Relaxed structures from a DFT study of As on Ge's site at the perfect screw dislocation in Ge (Fd-3m)

They can include metastable forms and reference structures, such as a clean host or a free molecule. Learned potentials proposed many of the starting structures, and made any amorphous part.

The defect in the dipole's cell (AsGe575, charge +1), relaxed in r2SCAN:
576
Lattice="21.2816 -19.7002 2.0054 20.7081 19.7002 -2.014 0 0 16.0607" pbc="T T T"
Ge 30.173 10.255 -1.006
Ge 27.842 9.476 -0.768
Ge 13.867 6.905 -0.659
Ge 13.872 9.363 -0.724
Ge 25.522 6.196 -0.558
Ge 16.189 10.206 -0.582
Ge 23.174 10.287 -0.566
Ge 25.487 13.59 -0.607
Ge 18.553 6.139 -0.487
Ge 20.867 6.984 -0.477
Ge 20.857 9.444 -0.521
Ge 16.189 12.667 -0.549
Ge 23.167 12.748 -0.514
Ge 18.503 13.507 -0.472
Ge 18.586 3.682 -0.341
Ge 18.479 15.966 -0.336
Ge 20.785 16.822 -0.313
Ge 20.721 19.277 -0.056
Ge 14.19 -0.473 0.05
Ge 16.447 0.381 -0.032
Ge 40.816 0.404 0.003
Ge 5.839 0.472 0.084
Ge 30.061 0.555 0.258
Ge 25.747 -3.666 0.41
Ge 14.115 -2.937 0.374
Ge 5.715 2.92 0.373
Ge 36.085 3.627 0.398
Ge 33.771 2.742 0.49
Ge 28.067 -2.824 0.553
Ge 8.048 3.671 0.629
Ge 11.827 -6.294 0.747
Ge 11.836 -3.874 0.668
Ge 8.046 6.15 0.732
Ge 30.462 -6.971 0.87
Ge 31.355 6.982 0.869
Ge 10.36 9.421 1.01
Ge 31.359 9.443 0.951
Ge 9.473 -6.984 1.083
Ge 10.361 6.953 1.091
Ge 32.776 -6.167 1.23
Ge 29.008 6.288 1.23
Ge 12.696 10.194 1.237
Ge 32.775 -3.686 1.332
Ge 28.979 3.855 1.269
Ge 26.675 10.291 1.285
Ge 26.675 12.76 1.348
Ge 7.064 -2.774 1.439
Ge 12.753 2.8 1.405
Ge 15.05 6.109 1.399
Ge 17.362 9.403 1.442
Ge 24.348 9.474 1.424
Ge 15.014 13.482 1.447
Ge 22.039 6.169 1.539
Ge 17.37 6.944 1.493
Ge 24.353 7.015 1.457
Ge 19.678 10.244 1.485
Ge 19.669 12.702 1.53
Ge 21.982 13.546 1.519
Ge 4.75 -3.642 1.563
Ge 35.109 -2.942 1.589
Ge 26.702 2.907 1.602
Ge 15.071 3.647 1.551
Ge 10.754 -0.566 1.674
Ge 19.759 2.857 1.703
Ge 22.065 3.709 1.678
Ge 21.951 16.003 1.664
Ge 34.992 -0.493 1.875
Ge 26.628 0.445 1.912
Ge 17.539 -0.453 2.037
Ge 24.367 -0.402 1.996
Ge 2.294 0.438 1.987
Ge 12.971 0.371 1.964
Ge 19.84 0.403 1.983
Ge 37.309 0.373 1.984
Ge 6.975 -0.34 2.115
Ge 20.043 -16.841 2.273
Ge 22.348 -15.984 2.296
Ge 22.232 -3.7 2.304
Ge 17.594 -2.91 2.278
Ge 24.538 -2.847 2.347
Ge 22.322 -13.526 2.433
Ge 19.954 -7.001 2.439
Ge 22.268 -6.158 2.45
Ge 15.286 -3.754 2.383
Ge 37.262 2.82 2.354
Ge 4.546 3.741 2.387
Ge 17.661 -12.765 2.475
Ge 24.637 -12.685 2.51
Ge 17.648 -10.303 2.528
Ge 24.634 -10.224 2.544
Ge 19.967 -9.461 2.484
Ge 15.301 -6.211 2.523
Ge 15.339 -13.606 2.564
Ge 26.955 -6.922 2.62
Ge 10.625 -2.892 2.614
Ge 32.6 3.66 2.649
Ge 12.988 -9.494 2.734
Ge 26.951 -9.38 2.686
Ge 12.989 -7.044 2.741
Ge 29.308 -3.653 2.69
Ge 29.293 -6.128 2.814
Ge 9.201 3.008 2.763
Ge 32.534 6.133 2.805
Ge 30.107 0.573 2.908
Ge 9.104 0.598 3.048
Ge 30.175 10.271 3.017
Ge 33.982 -7.052 3.234
Ge 8.299 -6.128 3.162
As 30.207 3.011 3.225
Ge 11.549 6.115 3.17
Ge 8.315 -3.654 3.283
Ge 11.553 3.644 3.315
Ge 27.834 7.028 3.287
Ge 13.864 9.4 3.299
Ge 27.844 9.489 3.273
Ge 31.614 -2.882 3.357
Ge 13.872 6.934 3.364
Ge 16.19 10.215 3.434
Ge 23.17 10.279 3.447
Ge 25.483 13.577 3.396
Ge 18.545 6.131 3.526
Ge 25.515 6.205 3.464
Ge 20.86 6.977 3.534
Ge 20.853 9.436 3.49
Ge 16.182 12.673 3.467
Ge 23.165 12.738 3.498
Ge 18.496 13.516 3.546
Ge 36.285 -3.759 3.592
Ge 3.546 -2.838 3.632
Ge 16.262 2.819 3.618
Ge 25.53 3.748 3.593
Ge 38.592 -2.914 3.695
Ge 23.228 2.89 3.709
Ge 18.574 3.671 3.67
Ge 18.472 15.976 3.685
Ge 20.778 16.826 3.708
Ge 38.539 -0.456 3.936
Ge 27.957 -0.334 3.87
Ge 3.381 -0.394 3.985
Ge 20.999 -0.423 4.023
Ge 16.308 0.372 3.989
Ge 23.283 0.436 3.992
Ge 33.975 0.363 4.013
Ge 40.84 0.401 3.989
Ge 20.696 19.28 3.988
Ge 13.989 -0.489 4.099
Ge 5.638 0.459 4.066
Ge 23.523 -16.809 4.276
Ge 18.867 -16.027 4.317
Ge 18.761 -3.733 4.303
Ge 21.067 -2.879 4.28
Ge 31.759 -0.558 4.324
Ge 18.788 -6.192 4.441
Ge 25.742 -3.636 4.422
Ge 14.112 -2.937 4.388
Ge 5.713 2.922 4.391
Ge 36.066 3.647 4.42
Ge 18.836 -13.567 4.461
Ge 25.809 -13.502 4.52
Ge 21.153 -12.72 4.451
Ge 21.142 -10.259 4.494
Ge 23.462 -9.416 4.536
Ge 16.473 -7.031 4.518
Ge 23.454 -6.952 4.484
Ge 28.064 -2.775 4.539
Ge 14.171 -12.793 4.624
Ge 16.479 -9.492 4.552
Ge 25.775 -6.106 4.581
Ge 11.779 -3.686 4.644
Ge 33.746 2.786 4.586
Ge 28.13 -12.687 4.695
Ge 14.161 -10.333 4.692
Ge 28.13 -10.229 4.709
Ge 11.782 -6.165 4.748
Ge 7.992 3.86 4.685
Ge 8.002 6.28 4.763
Ge 30.467 -6.984 4.892
Ge 31.363 6.96 4.891
Ge 30.458 -9.446 4.965
Ge 10.365 9.43 5.026
Ge 31.357 9.428 4.962
Ge 9.466 -6.963 5.111
Ge 10.356 6.969 5.1
Ge 32.82 -6.291 5.225
Ge 29.045 6.175 5.236
Ge 32.83 -3.869 5.303
Ge 12.692 10.215 5.281
Ge 26.656 10.316 5.301
Ge 7.075 -2.816 5.42
Ge 29.004 3.698 5.412
Ge 15.049 6.092 5.412
Ge 24.342 9.474 5.441
Ge 26.658 12.772 5.368
Ge 12.764 2.761 5.452
Ge 17.369 6.937 5.509
Ge 24.342 7.015 5.477
Ge 17.362 9.399 5.456
Ge 19.681 10.242 5.499
Ge 19.674 12.703 5.541
Ge 15.015 13.484 5.471
Ge 21.99 13.549 5.531
Ge 4.757 -3.662 5.564
Ge 35.112 -2.941 5.6
Ge 26.678 2.908 5.609
Ge 15.08 3.625 5.571
Ge 22.029 6.172 5.553
Ge 9.073 0.551 5.689
Ge 19.75 2.858 5.714
Ge 22.055 3.715 5.691
Ge 21.962 16.01 5.674
Ge 35.192 -0.479 5.929
Ge 26.822 0.465 5.904
Ge 17.533 -0.457 6.002
Ge 6.857 -0.388 5.979
Ge 24.503 -0.395 6.006
Ge 19.815 0.403 5.971
Ge 37.448 0.375 6.006
Ge 12.854 0.326 6.129
Ge 2.289 0.436 6.056
Ge 20.049 -16.845 6.283
Ge 22.355 -15.994 6.307
Ge 22.243 -3.691 6.323
Ge 17.586 -2.911 6.284
Ge 22.328 -13.534 6.446
Ge 15.281 -3.76 6.402
Ge 24.556 -2.84 6.376
Ge 37.275 2.818 6.357
Ge 4.542 3.74 6.4
Ge 17.661 -12.755 6.494
Ge 24.643 -12.691 6.525
Ge 17.651 -10.295 6.545
Ge 19.97 -9.454 6.502
Ge 19.959 -6.995 6.459
Ge 15.301 -6.218 6.53
Ge 22.276 -6.15 6.467
Ge 15.342 -13.594 6.598
Ge 24.633 -10.232 6.559
Ge 26.95 -6.951 6.628
Ge 9.202 2.875 6.631
Ge 12.981 -9.495 6.72
Ge 26.959 -9.417 6.693
Ge 12.979 -7.034 6.705
Ge 29.272 -3.66 6.679
Ge 32.515 3.644 6.714
Ge 29.273 -6.133 6.821
Ge 10.627 -3.02 6.778
Ge 32.529 6.118 6.835
Ge 31.726 -0.617 6.962
Ge 30.172 10.254 7.029
Ge 10.726 -0.611 7.063
Ge 8.278 -6.124 7.189
Ge 31.623 -3.028 7.231
Ge 11.529 6.11 7.178
Ge 33.975 -7.027 7.299
Ge 8.276 -3.655 7.332
Ge 11.513 3.636 7.299
Ge 27.829 7.026 7.258
Ge 13.871 9.365 7.305
Ge 27.839 9.481 7.255
Ge 30.218 2.861 7.389
Ge 13.867 6.906 7.371
Ge 16.189 10.206 7.448
Ge 25.487 13.59 7.425
Ge 18.552 6.139 7.543
Ge 25.516 6.197 7.471
Ge 20.856 9.444 7.509
Ge 23.174 10.287 7.466
Ge 16.188 12.667 7.481
Ge 23.166 12.749 7.517
Ge 36.28 -3.759 7.604
Ge 3.568 -2.842 7.637
Ge 16.281 2.827 7.645
Ge 25.525 3.742 7.622
Ge 20.866 6.984 7.555
Ge 18.503 13.507 7.559
Ge 38.584 -2.911 7.721
Ge 23.219 2.89 7.717
Ge 18.586 3.682 7.69
Ge 18.479 15.965 7.695
Ge 20.784 16.821 7.717
Ge 33.856 0.322 7.88
Ge 38.535 -0.458 8.004
Ge 3.522 -0.393 8.007
Ge 20.976 -0.424 8.011
Ge 27.849 -0.392 8.035
Ge 16.447 0.381 7.999
Ge 23.276 0.434 7.959
Ge 40.815 0.404 8.033
Ge 20.721 19.277 7.974
Ge 14.189 -0.473 8.08
Ge 5.839 0.472 8.114
Ge 23.516 -16.807 8.302
Ge 18.872 -16.021 8.325
Ge 18.753 -3.727 8.315
Ge 21.06 -2.877 8.291
Ge 30.068 0.537 8.332
Ge 25.748 -3.666 8.443
Ge 14.115 -2.937 8.404
Ge 5.715 2.92 8.403
Ge 36.078 3.626 8.428
Ge 18.842 -13.564 8.473
Ge 25.81 -13.502 8.545
Ge 21.156 -12.721 8.461
Ge 21.144 -10.262 8.507
Ge 23.461 -9.421 8.55
Ge 16.466 -7.029 8.535
Ge 23.45 -6.962 8.5
Ge 18.781 -6.186 8.454
Ge 14.153 -12.772 8.646
Ge 16.475 -9.488 8.569
Ge 25.771 -6.128 8.594
Ge 28.067 -2.821 8.589
Ge 33.766 2.755 8.554
Ge 14.148 -10.304 8.707
Ge 11.836 -3.874 8.698
Ge 8.048 3.671 8.66
Ge 28.123 -12.665 8.762
Ge 28.126 -10.211 8.755
Ge 11.827 -6.295 8.777
Ge 8.046 6.15 8.763
Ge 30.462 -6.971 8.901
Ge 31.351 6.975 8.912
Ge 30.462 -9.439 8.981
Ge 10.36 9.42 9.041
Ge 31.36 9.436 8.983
Ge 9.473 -6.984 9.114
Ge 10.36 6.953 9.121
Ge 28.999 6.279 9.247
Ge 32.776 -6.17 9.26
Ge 28.978 3.859 9.324
Ge 12.696 10.193 9.267
Ge 26.676 10.287 9.317
Ge 32.778 -3.691 9.365
Ge 12.754 2.8 9.436
Ge 15.051 6.109 9.429
Ge 26.676 12.757 9.377
Ge 7.064 -2.774 9.47
Ge 17.371 6.943 9.524
Ge 24.353 7.014 9.491
Ge 17.362 9.402 9.473
Ge 24.349 9.473 9.455
Ge 19.679 10.244 9.516
Ge 15.014 13.481 9.477
Ge 4.75 -3.642 9.594
Ge 35.11 -2.941 9.619
Ge 26.703 2.916 9.623
Ge 15.072 3.647 9.582
Ge 22.039 6.168 9.57
Ge 19.669 12.702 9.561
Ge 21.983 13.546 9.55
Ge 10.755 -0.567 9.704
Ge 19.758 2.857 9.734
Ge 22.063 3.709 9.712
Ge 21.951 16.003 9.694
Ge 34.991 -0.493 9.909
Ge 26.627 0.453 9.947
Ge 24.37 -0.401 10.026
Ge 2.294 0.438 10.018
Ge 12.971 0.371 9.995
Ge 19.84 0.403 10.014
Ge 37.307 0.374 10.015
Ge 17.539 -0.454 10.068
Ge 6.974 -0.34 10.146
Ge 20.039 -16.841 10.302
Ge 22.346 -15.985 10.325
Ge 22.233 -3.701 10.334
Ge 17.594 -2.91 10.309
Ge 15.286 -3.755 10.414
Ge 24.538 -2.847 10.379
Ge 37.261 2.822 10.383
Ge 4.544 3.74 10.417
Ge 22.321 -13.527 10.463
Ge 17.66 -12.764 10.506
Ge 24.636 -12.686 10.54
Ge 19.967 -9.461 10.514
Ge 19.954 -7.002 10.47
Ge 22.268 -6.158 10.48
Ge 15.339 -13.606 10.599
Ge 17.649 -10.303 10.558
Ge 24.633 -10.225 10.575
Ge 15.301 -6.211 10.554
Ge 10.626 -2.892 10.645
Ge 26.95 -9.382 10.716
Ge 26.954 -6.924 10.651
Ge 29.31 -3.657 10.724
Ge 32.548 3.643 10.686
Ge 12.987 -9.495 10.766
Ge 12.989 -7.044 10.772
Ge 29.292 -6.13 10.844
Ge 9.201 3.008 10.794
Ge 32.549 6.111 10.833
Ge 30.094 0.592 10.968
Ge 30.175 10.268 11.048
Ge 9.104 0.598 11.078
Ge 8.299 -6.129 11.193
Ge 30.2 3.001 11.242
Ge 11.549 6.115 11.201
Ge 33.982 -7.054 11.265
Ge 8.315 -3.654 11.313
Ge 11.553 3.644 11.346
Ge 27.841 7.021 11.318
Ge 13.864 9.4 11.329
Ge 27.846 9.481 11.304
Ge 31.62 -2.896 11.393
Ge 13.872 6.934 11.395
Ge 25.485 13.574 11.427
Ge 25.521 6.202 11.494
Ge 20.854 9.436 11.521
Ge 16.19 10.214 11.464
Ge 23.172 10.277 11.479
Ge 16.182 12.673 11.497
Ge 23.166 12.737 11.528
Ge 36.285 -3.761 11.621
Ge 25.536 3.745 11.623
Ge 18.546 6.131 11.557
Ge 20.862 6.977 11.566
Ge 18.496 13.515 11.576
Ge 38.592 -2.914 11.725
Ge 3.546 -2.839 11.663
Ge 16.264 2.819 11.65
Ge 23.234 2.891 11.741
Ge 18.577 3.671 11.703
Ge 18.472 15.975 11.715
Ge 20.778 16.826 11.738
Ge 27.966 -0.35 11.895
Ge 38.54 -0.456 11.964
Ge 3.381 -0.394 12.015
Ge 16.309 0.372 12.02
Ge 23.284 0.438 12.022
Ge 33.969 0.367 12.042
Ge 40.84 0.401 12.019
Ge 20.697 19.279 12.018
Ge 13.989 -0.489 12.13
Ge 21.002 -0.423 12.054
Ge 5.638 0.459 12.097
Ge 23.522 -16.809 12.305
Ge 18.865 -16.027 12.347
Ge 18.762 -3.732 12.334
Ge 21.068 -2.878 12.31
Ge 31.754 -0.572 12.33
Ge 14.112 -2.937 12.418
Ge 5.713 2.922 12.421
Ge 18.835 -13.567 12.491
Ge 21.152 -12.721 12.482
Ge 21.141 -10.26 12.524
Ge 16.475 -7.029 12.548
Ge 23.451 -6.956 12.514
Ge 18.79 -6.19 12.471
Ge 25.739 -3.645 12.452
Ge 36.072 3.647 12.455
Ge 25.808 -13.503 12.551
Ge 16.481 -9.488 12.582
Ge 23.46 -9.418 12.567
Ge 25.771 -6.112 12.611
Ge 28.056 -2.783 12.57
Ge 33.756 2.797 12.591
Ge 14.168 -12.785 12.655
Ge 28.129 -12.688 12.726
Ge 14.166 -10.33 12.722
Ge 28.129 -10.23 12.74
Ge 11.779 -3.686 12.675
Ge 7.992 3.86 12.716
Ge 11.782 -6.166 12.779
Ge 8.001 6.28 12.794
Ge 30.466 -6.988 12.922
Ge 31.358 6.955 12.909
Ge 30.458 -9.448 12.995
Ge 31.358 9.422 12.99
Ge 9.467 -6.965 13.141
Ge 10.356 6.968 13.13
Ge 10.364 9.429 13.057
Ge 32.821 -6.3 13.259
Ge 32.832 -3.88 13.337
Ge 29.044 6.156 13.273
Ge 12.693 10.212 13.314
Ge 26.66 10.31 13.333
Ge 29.035 3.68 13.371
Ge 15.05 6.092 13.442
Ge 26.659 12.768 13.4
Ge 7.075 -2.817 13.45
Ge 12.764 2.761 13.483
Ge 17.369 6.937 13.54
Ge 24.347 7.013 13.507
Ge 17.363 9.399 13.487
Ge 24.344 9.472 13.472
Ge 19.682 10.242 13.529
Ge 15.016 13.483 13.502
Ge 4.758 -3.664 13.594
Ge 35.112 -2.946 13.63
Ge 26.708 2.918 13.635
Ge 15.08 3.625 13.601
Ge 22.033 6.172 13.585
Ge 19.674 12.703 13.571
Ge 21.99 13.549 13.561
Ge 9.072 0.551 13.719
Ge 19.756 2.859 13.747
Ge 22.063 3.714 13.724
Ge 21.963 16.01 13.704
Ge 35.194 -0.484 13.949
Ge 26.828 0.47 13.92
Ge 17.534 -0.456 14.033
Ge 6.857 -0.388 14.009
Ge 24.509 -0.393 14.034
Ge 19.817 0.403 14.002
Ge 37.449 0.373 14.036
Ge 2.289 0.435 14.086
Ge 12.854 0.326 14.159
Ge 20.049 -16.846 14.312
Ge 22.354 -15.995 14.337
Ge 17.586 -2.91 14.315
Ge 15.282 -3.759 14.432
Ge 22.244 -3.69 14.353
Ge 24.556 -2.839 14.404
Ge 37.282 2.817 14.385
Ge 4.542 3.74 14.431
Ge 22.328 -13.535 14.476
Ge 17.662 -12.754 14.524
Ge 19.97 -9.453 14.533
Ge 19.959 -6.994 14.489
Ge 22.276 -6.15 14.497
Ge 15.343 -13.593 14.624
Ge 24.643 -12.692 14.556
Ge 17.652 -10.294 14.575
Ge 24.633 -10.233 14.589
Ge 15.301 -6.217 14.56
Ge 12.981 -9.494 14.748
Ge 26.958 -9.419 14.724
Ge 12.979 -7.034 14.735
Ge 26.949 -6.953 14.658
Ge 29.27 -3.666 14.705
Ge 9.202 2.874 14.661
Ge 32.518 3.645 14.722
Ge 10.627 -3.02 14.808
Ge 29.272 -6.136 14.852
Ge 32.53 6.119 14.854
Ge 31.728 -0.621 14.971
Ge 10.725 -0.611 15.093
Ge 8.278 -6.125 15.219
Ge 11.529 6.11 15.208
Ge 33.976 -7.03 15.333
Ge 31.62 -3.03 15.258
Ge 11.512 3.636 15.329
Ge 27.837 7.02 15.286
Ge 8.276 -3.656 15.362
Ge 30.213 2.873 15.391
Ge 36.281 -3.76 15.635
Ge 25.544 3.74 15.643
Ge 3.568 -2.842 15.667
Ge 16.281 2.827 15.675
Ge 38.585 -2.912 15.751
Ge 23.233 2.89 15.751
Ge 33.857 0.308 15.901
Ge 38.536 -0.459 16.033
Ge 3.522 -0.393 16.037
Ge 20.978 -0.422 16.041
Ge 23.28 0.434 15.986
Ge 27.844 -0.396 16.055
Ge 23.517 -16.807 16.332
Ge 18.754 -3.726 16.345
Ge 21.06 -2.876 16.321
Ge 18.877 -16.021 16.358
Ge 18.843 -13.564 16.502
Ge 21.156 -12.72 16.492
Ge 21.144 -10.262 16.537
Ge 23.45 -6.961 16.53
Ge 18.782 -6.186 16.485
Ge 25.811 -13.501 16.576
Ge 16.476 -9.488 16.599
Ge 23.461 -9.421 16.58
Ge 16.466 -7.028 16.565
Ge 25.771 -6.128 16.624
Ge 14.154 -12.771 16.672
Ge 14.148 -10.303 16.735
Ge 28.124 -12.665 16.793
Ge 28.126 -10.211 16.786
Ge 30.463 -9.439 17.012
